First-principles data

1. amorphous In-Zn mixed oxide with a molar In-to-Zn ratio of 1:5, Zn atom (bonded to 4 O; 2.59 Å from the defect) at two interstitial H from a split H2 (charge 0; as one H on metal and a hydroxyl; the metals nearest to either H are Zn at 1.7 Å, Zn at 1.7 Å, Zn at 2.3 Å, Zn at 2.4 Å and Zn at 2.6 Å): HSE06 on r2SCAN geometries (remark: such values missed their lab check; a learned potential made the glass) quadrupole coupling C_Q of ⁶⁷Zn 24.1 MHz
2. amorphous In-Ga-Zn oxide (In:Ga:Zn = 1:4:1), Zn atom (bonded to 4 O at 1.89 to 2.22 Å), defect-free, quenched sample 5: LAK on r2SCAN geometries (remark: such values missed their lab check; a learned potential made the glass) quadrupole coupling C_Q of ⁶⁷Zn 42.7 MHz
3. amorphous In-Ga-Zn oxide (In:Ga:Zn = 1:1:4), Zn atom (bonded to 4 O; 4.00 Å from the defect) at interstitial H (charge -1; as H on metal; nearest metals Zn at 1.6 Å, Zn at 1.7 Å, In at 2.9 Å, In at 2.9 Å and Zn at 3.0 Å): LAK on r2SCAN geometries (remark: such values missed their lab check; a learned potential made the glass; usually not the lowest form at this charge) quadrupole coupling C_Q of ⁶⁷Zn 44.0 MHz
4. amorphous In-Zn mixed oxide with a molar In-to-Zn ratio of 1:3, Zn atom (bonded to 4 O at 1.94 to 1.99 Å), undefected host, quenched structure no. 6: r2SCAN with semicore states (remark: such values missed their lab check; a learned potential made the glass) quadrupole coupling C_Q of ⁶⁷Zn -10.7 MHz